First-principles data

WC gives InAlS$_3$ (#161) (-1% biaxial strain in the (0001) plane) an energy relative to the unstrained cell of 2.392 meV/atom and a mean in-plane stress, positive in tension of -1.939 GPa.